PBEsol predicts that antipolar orthorhombic (Pbca) Hf0.5Zr0.5O2 with Tm on 6.25% of the cation sites and compensating vacancies on 1.56% of the O sites (stress-free, one quasi-random Hf15Zr15Tm2O63 cell) (remark: not checked against measurements) has a smallest pseudocubic lattice constant of 5.021 Å, an intermediate pseudocubic lattice constant of 5.084 Å and a largest pseudocubic lattice parameter of 5.243 Å. LDA gives ZrO2 + 6.25 at.% Er (cation basis), orthorhombic Pbca, antipolar, with 1.56% of O sites empty to balance the dopant charge (on a (001) polar-phase template at +2% epitaxial strain, in its own energetically favored orientation, one Zr30Er2O63 quasirandom configuration) (remark: not checked against measurements) a smallest pseudocubic lattice constant of 4.922 Å, an intermediate pseudocubic lattice constant of 5.131 Å and a largest pseudocubic lattice parameter of 5.324 Å. PBEsol gives antipolar orthorhombic (Pbca) Hf0.5Zr0.5O2 (clamped to the polar phase's (011) plane at +3% biaxial strain, in its own lowest orientation, one quasi-random Hf16Zr16O64 cell) (remark: not checked against measurements) a smallest pseudocubic lattice constant of 5.013 Å, an intermediate pseudocubic lattice constant of 5.087 Å and a largest pseudocubic lattice parameter of 5.400 Å. r2SCAN gives ZrO2 (monoclinic, P21/c) with anion-site fractions of 3.12% N and 3.12% Cl (fully relaxed Zr32O60N2Cl2 supercell) (remark: not checked against measurements) a smallest pseudocubic lattice constant of 5.191 Å, an intermediate pseudocubic lattice constant of 5.274 Å and a largest pseudocubic lattice parameter of 5.327 Å.